Calculated properties

Q: What does DFT-r2SCAN give for Pd1 Ru4 Y5 (P4/mmm, tetragonal)?
A: The interband ε$_2$ at 3 eV is 11 and the interband ε$_2$ at 5 eV is 9.5.

Q: What does DFT-r2SCAN give for Rh5 Sn1 Zn2 (I4/mmm, tetragonal)?
A: The Fermi-level DOS projected onto Rh 4d orbitals (per eV per Rh atom) is 0.61, the Fermi-level DOS projected onto Zn 3d orbitals (per eV per Zn atom) is 0.018, the Fermi-level DOS projected onto Sn 5s orbitals (per eV per Sn atom) is 0.14 and the Fermi-level DOS projected onto Sn 5p orbitals (per eV per Sn atom) is 0.16.

Q: What does DFT-r2SCAN give for C3 Ge3 Mo2 Ti4 (C2/c, monoclinic)?
A: The Bader partial charge averaged over Ti sites is 1.53 e, the Bader partial charge averaged over Mo sites is 0.93 e, the Bader partial charge averaged over Ge sites is -0.85 e and the Bader partial charge averaged over C sites is -1.81 e.

Task: estimate the DFT-r2SCAN result for Ca1 Fe2 In3 (Cmcm, orthorhombic).
Answer: atomic volume 21.8 Å^3/atom

Q: What does r2SCAN+rVV10 give for Ga1 Se2 Te1 (P1, triclinic)?
A: The atomic volume is 29.9 Å^3/atom.

Task: estimate the r2SCAN+U result for LiMo2O4 (C2/c).
Answer: m$_e$* (6° from [100]) 7.1 m0 and effective electron mass at 6° to the ab-plane normal 19 m0

Task: estimate the DFT-r2SCAN result for Au2 O1 Rb4 (I4/mmm, tetragonal).
Answer: electron effective mass m$_n$* (density of states) 1.5 m0, electron effective density of states (Nc) at 300 K 4.6e+19 cm^-3, energy distance from the lowest conduction band to the next 0.40 eV, hole eff. mass 1.6 m0, m$_h$* (DOS) 7.0 m0 and effective density of states in the valence band at 300 K 4.7e+20 cm^-3

Q: What does r2SCAN+rVV10 give for K2 Pa1 Pu1 Se4 (P2/m, monoclinic)?
A: The average Bader volume per K atom is 21.3 Å^3, the average Bader volume per Pa atom is 22.5 Å^3, the average Bader volume per Pu atom is 22.6 Å^3 and the average Bader volume per Se atom is 37.7 Å^3.